Compound; Space group; System; Functional; Remark; Result
hydroxylated wurtzite ZnO(0001), with 5.6 bridging OH per nm²; -; ordered monolayer of the silanetriol C10H7F17O3Si (O-H* + R-Si(OH)3 → O-Si(OH)2R* + H2O, R = 1H,1H,2H,2H-perfluorodecyl), 2.22 molecules per nm², 2 per cell; rev-vdW-DF2; "this kind of calculation missed its lab check; the polar slab has an unscreened field; the silanes aren't cross-linked; protons moved, so the layer isn't quite the equation's product; includes a rearrangement of the surface"; monolayer thickness (top atom of the uncoated surface to top atom of the molecules, excluding H) 10.4 Å
interstitial H in amorphous In-Ga-Zn oxide (In:Ga:Zn = 1:3:6); -; 154-atom sample no. 2; HISS + transition-state theory with r²SCAN prefactors; "a learned potential made the glass; the activation energy is too high, to judge by measurements"; "log10 of the defect diffusion coefficient in cm²/s for charge state +1 at 100 °C -17.8; log10 of the defect diffusion coefficient in cm²/s for charge state +1 at 200 °C -14.1; log10 of the defect diffusion coefficient in cm²/s for charge state +1 at 300 °C -11.7"
otherwise Cl-saturated Ge(001)(2×1); -; "reaction C2H4(g) → C2H4* (addition to dangling bonds; one C atom bonds to each site) at the two atoms of one dimer (bare Ge and bare Ge), 2.56 nm² cell"; HSE06-D3(BJ)//r²SCAN+rVV10; not checked against measurements; "reactant adsorption energy (negative if bound) -1.11 eV; energy of reaction, from isolated reactants to product -1.78 eV"
amorphous indium-zinc oxide (1:2 In:Zn); -; "Zn atom (bonded to 4 O; 3.38 Å from the defect) at an O vacancy holding one H (charge -1; as H on metal; the missing O was bonded to 5 Zn; nearest metals Zn at 1.8 Å, Zn at 1.9 Å, Zn at 2.1 Å, Zn at 2.2 Å and Zn at 2.3 Å)"; HSE06 on r²SCAN geometries; "such values missed their lab check; a learned potential made the glass; it may ionize in a larger cell; metals trap two of the electrons, and in HSE06 such forms are almost never as stable as charge +1; the sign means little, as η is near 1"; ⁶⁷Zn quadrupolar coupling constant C_Q -13.2 MHz
gaseous B(OiPr)3; -; name: triisopropoxyborane; binary-encounter-Bethe (BEB) theory on Hartree-Fock orbitals with an ωB97M-V threshold; this method missed its lab check; maximum total electron-impact ionization cross section 29.2 Å²
Co(0001) + 6.3 Cl/nm² (adsorbed on the bare surface); -; 0.63 nm² cell; r²SCAN+rVV10; this method missed its lab check on level shifts; "work function (WF) 5.13 eV; change in work function from the unmodified surface 0.06 eV"
monoclinic hafnium oxide; -; N_O-V_O associate, on the O site with 3 Hf neighbours at a mean 2.08 Å and the O site with 3 Hf neighbours at a mean 2.08 Å, net spin 0 μB at charge +3 and 1 μB at charge +2, in a metastable form at charge +3; HSE06; "a lower electronic state was found; one charge is never the lowest (negative U); the carrier changes its orbital on the way; one vibration describes it poorly; from an extrapolated curve; such barriers missed their lab check, and real ones can be far lower"; classical barrier for electron capture at charge state +3 (configuration-coordinate diagram) 0.01 eV
Os2Al3; I4/mmm; free-standing 2.12 nm thick (001) film, 15 atomic layers, both faces Al-terminated and cut 1.26 Å above the next Os layer; r2SCAN; not checked against measurements; "per-atom excess energy E_exc vs. bulk (0 K) 0.126 eV/atom; energy relative to bulk, normalised to the nominal surface area (T = 0 K) 1.57 J m⁻²"